Calculated properties

NbIrCo2 [P4/mmm], +1.6% biaxial strain in the (110) plane by r2SCAN+rVV10 => volume 13.2 Å³/atom
Pd5Zn [Cmmm] by HSE06 => computed band gap 0.00 eV
Ag2CuSbTe4 [I-42m] by r²SCAN => density of states within about 0.2 eV of the Fermi level 0.354 states/eV per atom
ScInTe₂ [R3̄m, no. 166] by BEEF-vdW => computed band gap 0.00 eV
Zn6HfO8 [Fm-3m] by PBEsol+U => elastic constant C44 76.21 GPa, Poisson's ratio (Hill average) 0.321, longitudinal speed of sound in a polycrystal 5.663 km/s, transverse speed of sound in a polycrystal 2.909 km/s, elastic Debye temperature 440.4 K
CaMg₃H₄N₄ [P2, no. 3] by PET-OMat-S (machine-learned potential) (remark: doubtful: the cell and its end members may not have kept one structure) => energy of mixing from MgHN and CaHN in the Ama2 structure 40.75 meV/atom
Mg₂Cd₃S₃Se₂ [R3m, no. 160], (0001) plane strained biaxially by -1.5% by PBEsol => lowest optical phonon at the zone centre (negative if imaginary) 25.41 cm⁻¹
ZrCuAg2 [I-4m2], on the lattice of ZrAuAg2 by r2SCAN-L => density of states within about 0.2 eV of the Fermi level 0.752 states/eV per atom, mean Fermi velocity 3.678 10⁵ m/s
Zr₂AgCd [P4/mmm, no. 123], lattice fixed to that of Zr₂AgZn by r²SCAN => mean Fermi velocity 3.721 10⁵ m/s
MgCdZnO3 [P63mc] by r²SCAN (remark: without LO-TO splitting) => highest zone-center phonon frequency 627 cm-1
In₂Ga₃P₃TeSe₂ [Pmm2, no. 25] by MACE-MPA-0 (machine-learned potential) => shear modulus (Hill average) 23.67 GPa, Young's modulus (Hill average) 60.91 GPa, highest zone-centre vibration of the computed cell 340.3 cm⁻¹, energy of mixing from In2Ga3P3Se3 and In2Ga3P3Te3 in the Pmm2 structure -11.41 meV/atom, Poisson's ratio (Hill average) 0.287, longitudinal speed of sound in a polycrystal 4.077 km/s
Ba₂Cd₂O₂SeTe [P3m1, no. 156] by HSE06 => computed smallest direct gap 1.726 eV
In₃GaAl₂As₆ [P3m1, no. 156] by AM05 => computed band gap 0.00 eV
Mo₄InB₂P [P6̄m2, no. 187] by BEEF-vdW => volume 14.1 Å³/atom
Rb₂K₂Sr₃CaSb₄ [Fmm2, no. 42] by r²SCAN (remark: without LO-TO splitting) => highest zone-center phonon frequency 187 cm-1
Sr₂NiCuSb₂ [P6̄m2, no. 187], (0001) plane strained biaxially by -1.2% by PBEsol (remark: without LO-TO splitting) => highest zone-center phonon frequency 232 cm-1